DFT results

crystal	symmetry	system	theory	remark	result
W₂N (ditungsten nitride)	I4₁/amd	free-standing 1.13 nm thick (101) film, 18 atomic planes, top and bottom surfaces W-terminated, each truncated 0.94 Å outside the adjacent N/W plane	PBEsol on rescaled r²SCAN geometries	functionals differ widely on its moments	Fermi-level DOS per atom 0.687 states/(eV atom)
TiSi₂(001) (Strukturbericht C54, clean surface)	-	surface Ti atom (bonded to 7 Si, and to F and C of the adsorbate; level with the adsorbate-free surface's top heavy atom; one of 2 alike) beside intact adsorbed CF2, surface concentration Γ = 0.64 nm⁻²	PBEsol ΔSCF on r²SCAN+rVV10 geometries	its lab check passed, but had no case like this; the thin slab distorts; the surface is metastable, as it has a lower form; at best metastable, as a reacted form is lower	titanium 2p3/2 core-electron binding energy shift (ΔCEBE) from the same level in the substrate 0.49 eV